Calculated properties

- Rb6Ag3Cr3Se2Cl16 (space group #1), closely spaced dopants: PET-OMat-S (machine-learned potential) E(pair) − E(isolated defects) -1.216 eV
- Pt6Te7I (space group #160), pair in the far arrangement: DFT (r2SCAN) (remark: doubtful: the reference from which the result counts may be unsound) E(pair) − E(isolated defects) -0.130 eV
- Zr6V5BiC2 (space group #160), pair arrangement: intermediate: optB88-vdW (remark: doubtful: it includes the strain energy of another functional's geometry) E(pair) − E(isolated defects) 0.030 eV
- In2Ga5GeP2Sb6 (space group #1), pair in the far arrangement: vdW-DF-C09 (remark: doubtful: it includes the strain energy of another functional's geometry) E(pair) − E(isolated defects) -0.087 eV
- InSn5Ge6Si4 (space group #1), closely spaced dopants: DFT (r2SCAN) (remark: doubtful: the reference from which the result counts may be unsound) E(pair) − E(isolated defects) 0.135 eV
- Rh6Sn6SbS5 (space group #2), pair arrangement: intermediate: mBEEF (remark: doubtful: it includes the strain energy of another functional's geometry) E(pair) − E(isolated defects) 0.222 eV
- Ta2Mo2Si2BC5 (space group #156), pair in the far arrangement: rSCAN (remark: doubtful: it includes the strain energy of another functional's geometry) E(pair) − E(isolated defects) 0.272 eV
- ReGe5N6O3 (space group #1), closely spaced dopants: r2SCAN+rVV10 (remark: doubtful: it includes the strain energy of another functional's geometry) E(pair) − E(isolated defects) -1.210 eV
- Ca2In4O7N (space group #1), pair in the far arrangement: MACE-MPA-0+D3(BJ) (machine-learned potential) E(pair) − E(isolated defects) 0.253 eV
- Rb3K3Pd3SiC5 (space group P3), far pair: LC-ωPBE (remark: doubtful: it includes the strain energy of another functional's geometry) E(pair) − E(isolated defects) -0.378 eV
- Li18Th9As16Se2 (space group C2/m), close pair: hybrid DFT (HSE06) (remark: doubtful: it includes the strain energy of another functional's geometry) E(pair) − E(isolated defects) 0.100 eV
- Au9Cu8Ag (space group #12), closely spaced dopants: MACE-MPA-0 (machine-learned potential) E(pair) − E(isolated defects) 0.085 eV